{"compound": "oxygen adatom on carbon-precovered molybdenum (110) (8.9 × 10¹⁴ C atoms/cm²)", "system": "1.12 nm² cell", "method": "rev-vdW-DF2", "remark": "the surface itself rearranges; the layer has a lower arrangement that the search missed; may include a further rebuilding of the surface", "d(O_ads–Mo_surf), shortest [Å]": 1.97}
{"compound": "EtCOOH adsorbed on bare β-Mo2N(001)", "system": "coverage 0.69 per nm², intact", "method": "rev-vdW-DF2", "remark": "the surface is metastable, as it has a lower form", "length of the shortest adsorbate-to-surface O-Mo bond [Å]": 2.03}